Calculated properties

Task: estimate the r²SCAN+rVV10 result for In$_3$Ga$_2$As$_5$(11$\bar{2}$3) (R3m) (remark: may be polar).
Answer: surface formation energy 0.8 J/m2

Task: estimate the r²SCAN+rVV10 result for AgIn$_2$AlSb$_2$Te$_2$(0 0 1) (P$\bar{4}$m2) (remark: may be polar).
Answer: surface formation energy 0.8 J/m2

Q: What does r²SCAN+rVV10 give for NaLaTe$_2$(0001) (R$\bar{3}$m)?
A: The surface formation energy is 0.4 J/m2.

Q: What does r2SCAN give for Ba$_3$Cu$_2$Sc$_2$O$_5$Te$_2$(0 0 1) (I4/mmm) (remark: may be polar)?
A: The surface formation energy is 1.2 J/m2.

Task: estimate the r2SCAN result for Zr$_4$NbSi$_4$(0 3 1) (Pnma).
Answer: surface formation energy 2.0 J/m2

Q: What does r2SCAN give for 8H-ZnS(21$\bar{3}$0)?
A: The surface formation energy is 0.6 J/m2.

Q: What does r2SCAN give for Ti$_3$CdTlB$_4$(0001) (P3m1)?
A: The surface formation energy is 0.5 J/m2.

Task: estimate the PBEsol result for Pd$_2$Al$_5$(1 0 5) (I4/mmm).
Answer: surface formation energy 1.2 J/m2

Q: What does r2SCAN give for perovskite LaRhO$_3$(1 0 0)?
A: The surface formation energy is 1.5 J/m2.

Q: What does r2SCAN give for the (01-18) surface of BaSc3S4 (R-3m)?
A: The surface formation energy is 0.6 J/m2.

Q: What does r2SCAN give for the (310) surface of Cs2AuSi (I-42m)?
A: The surface formation energy is 0.1 J/m2.

Task: estimate the r2SCAN result for Sc$_2$Zr$_2$Al$_4$C$_7$(0001) (P$\bar{3}$m1).
Answer: surface formation energy 1.2 J/m2

Q: What does r2SCAN give for Ni$_5$Be$_6$(1 1 0) (Immm) (ISPIN = 1)?
A: The surface formation energy is 2.5 J/m2.

Task: estimate the r²SCAN+rVV10 result for SnCl$_4$(0 1 1) (P2$_1$/c).
Answer: surface formation energy 0.1 J/m2

Task: estimate the PBEsol result for the (120) surface of VMo9As8 (P4/m).
Answer: surface formation energy 1.6 J/m2

Task: estimate the r2SCAN result for chalcopyrite ZnGeN$_2$(1 1 0).
Answer: surface formation energy 1.9 J/m2